DFT results

LDA run on La4Al3O10 (space group I4/mmm), C substituting for O (site 3 of 4), 5% C finished: density of states within about 0.4 eV of the Fermi level = 0.037 states/eV per atom
r2SCAN run on Bi3SeS3 (space group P21/m), As substituting for Se, 1 in 4 finished: density of states within about 0.4 eV of the Fermi level = 0.293 states/eV per atom
PBEsol run on Ca5GaGe2 (space group I4/mcm, tetragonal), In_Ga, 1 out of 4 (remark: doubtful: the average over energy may be far from the value at the Fermi level itself, and can even change the other way) finished: density of states within about 0.4 eV of the Fermi level = 0.640 states/eV per atom
MS-PBEl run on Cs2RbNbOF5 (space group I4mm), Ta substituting for Nb, 1 in 4 (remark: doubtful: a missing or small moment may come from starting with too little spin, or none) finished: density of states within about 0.4 eV of the Fermi level = 0.280 states/eV per atom
HSEsol run on Nb3MoRu (space group C2/c, monoclinic) finished: density of states within about 0.4 eV of the Fermi level = 0.337 states/eV per atom
r2SCAN run on LaIrZn (space group Imma) finished: density of states within about 0.4 eV of the Fermi level = 0.623 states/eV per atom
EV93 run on L12 Fe3Ga (space group Pm-3m) finished: density of states within about 0.4 eV of the Fermi level = 0.549 states/eV per atom, spin polarisation near the Fermi level = -29.82 %, largest spin moment on one atom = 2.388 μB [measured: Fe3Ga (Fm-3m): ordered moment = 2.18 μB (for Fe, 298 K, site D)]
PBEsol run on NiPd7Cu4Sn4 (space group P-43m, cubic) finished: density of states within about 0.4 eV of the Fermi level = 0.435 states/eV per atom